Hf3SnO8 [P2] | r2SCAN+rVV10 | work of adhesion to Al(111) by r2SCAN+rVV10 2.30 J/m² | wetting ratio with Al(111) by r2SCAN+rVV10 1.05